| compound | symmetry | case | functional | remark | result |
|---|---|---|---|---|---|
| monoclinic Ni4CdSb | C2/m, monoclinic | - | optB86b-vdW | - | electronic DOS in a window of about ±0.2 eV centered on the Fermi energy 0.740 states/eV per atom |
| monoclinic BaCa3MgTe5 | Cm, monoclinic | - | DFT-HSE06 | - | calculated direct band gap 2.767 eV; m_h* (harmonic average over directions) 0.342 m_e |
| rhombohedral Ir2NiPt2 | R-3m, rhombohedral | - | PET-OMat-S (machine-learned potential) | - | isotropic shear modulus μ (Hill approximation) 114.5 GPa; Hill-averaged Young's modulus 299.8 GPa; C11 442.4 GPa; C12 197.0 GPa; C13 166.2 GPa; C33 422.4 GPa |
| tetragonal CuInSn | P4/nmm, tetragonal | - | PET-OMat-S (machine-learned potential) | - | E_f -0.01 eV/atom |
| monoclinic In3Al3P5Bi | Cm, monoclinic | - | HSEsol | - | cell volume per atom 24.1 A^3/atom |
| beta-InSe | P63/mmc | +1% uniaxial strain along [11-20] | DFT (LDA) | - | lowest ω_opt(Γ) (< 0 if imaginary) 15.24 cm^-1 |
| Sn2CSi5 | Cmm2 | - | PET-OMAD-S (machine-learned potential) | without LO-TO splitting | highest-frequency Γ mode without LO–TO splitting 582 cm^-1 |
| cubic Mg4ZnCd3Hg4 | P-43m, cubic | on the lattice of Mg4ZnCd3In4 | DFT-PBEsol | - | electronic DOS in a window of about ±0.4 eV centered on the Fermi energy 0.388 states/eV per atom |
| trigonal Sn2PtSe6 | P-31m, trigonal | - | rVV10 | - | E_f -0.35 eV/atom |
| monoclinic Be2Si2P3Sb | C2, monoclinic | on the lattice of Be2Si2P3As | DFT-r2SCAN | - | calculated band gap 0.84 eV |
| monoclinic BiSbGeO5 | Cm, monoclinic | +2.4% uniaxial strain along [001] | r²SCAN+SOC | - | cell volume per atom 14.8 A^3/atom |
| monoclinic MgWSe4 | P2/c, monoclinic | - | DFT-r2SCAN | - | lowest ω_opt(Γ) (< 0 if imaginary) 36.58 cm^-1 |